Simulation summary

[HSE] MgO (Fm-3m), (210) surface plane, terminated by half a layer of MgO, with MgO beneath, from the bulk band edges: electron affinity χ = -0.30 eV; vs experiment: MgO (rocksalt, Fm-3m): electron affinity = 0.85 eV (300 K)
[HSE] KOH·4H2O (P21/c), (11-1) surface, ending in half a plane of O2H2 over 2 H, from the bulk band edges: electron affinity χ = 0.50 eV
[HSE] MgCdTe2 (Cm), (11-3) surface, ending in MgCdTe2 over MgCdTe2, from the bulk band edges: electron affinity χ = 3.67 eV
[HSE] rhombohedral CoZrF6, (01-12) surface plane, terminated by half a layer of F, with 2 F and CoZr beneath, from the bulk band edges: electron affinity χ = 3.52 eV
[HSE] SrCrO4 (P21/c), (010) surface, ending in half a plane of O over O, SrCrO, O, O, SrCrO, O, 2 O and O, from the bulk band edges: electron affinity χ = 4.04 eV
[HSE] zircon-type LuVO4 (I41/amd), (100) surface, ending in O over LuVO2, from the bulk band edges: electron affinity χ = 4.34 eV
[r²SCAN] double perovskite Ba2YNbO6, (100) surface plane, YNbO4-terminated, with O beneath, from the bulk band edges: electron affinity χ = 1.94 eV
[HSE] C10H8Br4CdN2 (P2_1/c), (11-2) surface plane, terminated by H (out of C5H4Br), with CH (out of C3NH2), CBr (out of CdC4H2Br2), C (out of C3NH2), C2H (out of C5H4Br), N, HBr (out of HBr2) and Cd beneath, from the bulk band edges: electron affinity χ = 2.63 eV
[r²SCAN] KSb4F13 (I-4), (100) surface plane, F-terminated, with F, Sb and F beneath, from the bulk band edges: electron affinity χ = 2.83 eV
[HSE] reidite (ZrSiO4) (I4_1/a), (101) surface plane, ZrO-terminated, with O beneath, from the bulk band edges: electron affinity χ = 1.28 eV
[r²SCAN] Ba4ErRu3O12 (Cm), (11-1) surface plane, BaO-terminated, with BaO beneath, from the bulk band edges (remark: 4f levels left out): electron affinity χ = 2.29 eV
[HSE] AgSnF5 (C2/c), (100) surface plane, F-terminated, with F and AgSnF beneath, from the bulk band edges: electron affinity χ = 5.64 eV
[HSE] YIn(BO3)2 (R-3), (0001) surface plane, terminated by half a layer of In, with BO3 beneath, from the bulk band edges: electron affinity χ = 1.55 eV
[HSE] YAgSe2 (P2_12_12_1), (010) surface plane, Se-terminated, with Se and YAg beneath, from the bulk band edges: electron affinity χ = 4.25 eV
[r²SCAN] Li2CuW2O8 (P-1), (2-10) surface, ending in O (out of CuO4) over LiO2, W, CuO3 (out of CuO4) and W, from the bulk band edges: electron affinity χ = 6.27 eV
[HSE] MgSi2B12 (Pnma), (001) surface, ending in MgB6 over Si, from the bulk band edges: electron affinity χ = 2.98 eV
[HSE] Ag2Al2Te3Se (C2), (110) surface plane, Ag-terminated, with Te beneath, from the bulk band edges: electron affinity χ = 3.59 eV
[HSE] ordered FeSe1.5S0.5 (Pm), (001) surface plane, Se-terminated, with Fe and S beneath, from the bulk band edges: electron affinity χ = 3.68 eV
[HSE] AgCuAl2S4 (I-42m), (102) surface plane, S-terminated, with AgCuAl2S2 beneath, from the bulk band edges: electron affinity χ = 3.68 eV
[r²SCAN] rhombohedral LaGaO3 (R-3c), (10-11) surface plane, terminated by half a layer of LaO, with O beneath, from the bulk band edges: electron affinity χ = 1.22 eV
[r2SCAN+rVV10] CdZnSn2As4 (I-4), (110) surface plane, ZnSnAs2-terminated, with As beneath, from the bulk band edges: electron affinity χ = 4.95 eV
[r²SCAN] Sr3ZnPtO6 (R-3c), (11-20) surface plane, terminated by 2 Sr, with 2 O beneath, from the bulk band edges: electron affinity χ = 0.02 eV
[r²SCAN] InNb3O9 (P2_1), (10-2) surface plane, terminated by 2 O, with 2 O and O beneath, from the bulk band edges: electron affinity χ = 4.69 eV
[r²SCAN] Ba3BiRuIrO9 (Cc), (110) surface plane, terminated by BaBi1.5 (out of Ba2Bi2), with O, 2 O and 2 O beneath, from the bulk band edges: electron affinity χ = 2.42 eV